* amorphous InGaZnO4, reaction Ga-O + H2 → Ga-H + H-O of one molecule with one Ga-O bond, at one 2.13 Å bond picked for a low transition state, with the attacked Ga bonded to 5 O, and the leaving O to 2 Zn, 1 In and 1 Ga at angles of 93°, 121° and 129° to the bond, before the molecule comes: r²SCAN+rVV10 (remark: a learned potential made the glass) attacked-Ga Bader charge 1.94 e, AIM charge on the departing oxygen atom -1.26 e